First-principles data

Compound & Space group & System & Method & Result \\
\hline
O₄₀S₇Sn₈W & C2 & - & r2SCANh & bandgap calculated with spin–orbit coupling (SOC) 4.68 eV; mass per unit volume 4.40 g cm⁻³; energy relative to the most stable decomposition products 44 meV atom⁻¹ \\
As₈B₁₆NP₇ & I-4 & - & r2SCANh & bandgap calculated with spin–orbit coupling (SOC) 1.72 eV; mass per unit volume 4.29 g cm⁻³; energy relative to the most stable decomposition products 115 meV atom⁻¹ \\
Ga₈O₂₈PbSi₇ & P1 & - & HSE06 & bandgap calculated with spin–orbit coupling (SOC) 4.29 eV \\
O₄₈PRh₈Sr₁₆Ta₇ & I4/m & - & r2SCANh & bandgap calculated with spin–orbit coupling (SOC) 2.03 eV; mass per unit volume 7.28 g cm⁻³; energy relative to the most stable decomposition products 57 meV atom⁻¹ \\
Sr5Au2O8 & I4/mmm & temperature: 300, carriers: electrons, doping: 19 & r²SCAN & bandgap calculated with spin–orbit coupling (SOC) 2.63 eV \\
O₄₀S₈Sn₇Ti & P-1 & - & r2SCANh & bandgap calculated with spin–orbit coupling (SOC) 4.42 eV; mass per unit volume 4.05 g cm⁻³; energy relative to the most stable decomposition products 24 meV atom⁻¹ \\
CdHg₇Se₃₂Zn₂₄ & Cm & - & HSEsol & bandgap calculated with spin–orbit coupling (SOC) 1.55 eV; mass per unit volume 6.15 g cm⁻³; energy relative to the most stable decomposition products 8 meV atom⁻¹ \\
Lu₁₆O₅₆SiZr₁₅ & Cm & - & HSE06 & bandgap calculated with spin–orbit coupling (SOC) 5.82 eV \\
GeO₃₂Se₁₅ & Cm & - & HSE06+D3 & bandgap calculated with spin–orbit coupling (SOC) 4.24 eV; mass per unit volume 4.32 g cm⁻³; energy relative to the most stable decomposition products 55 meV atom⁻¹ \\
Bi₁₅LuO₅₆Zr₁₆ & R-3m & - & HSE06 & bandgap calculated with spin–orbit coupling (SOC) 3.34 eV \\
Ca7PbNb16O32 & Cm & - & r2SCANh & bandgap calculated with spin–orbit coupling (SOC) 1.59 eV; mass per unit volume 5.84 g cm⁻³; energy relative to the most stable decomposition products 27 meV atom⁻¹ \\
CdN₂₄Ta₈Zn₁₅ & P1 & - & r2SCANh & bandgap calculated with spin–orbit coupling (SOC) 3.40 eV; mass per unit volume 7.83 g cm⁻³; energy relative to the most stable decomposition products 13 meV atom⁻¹ \\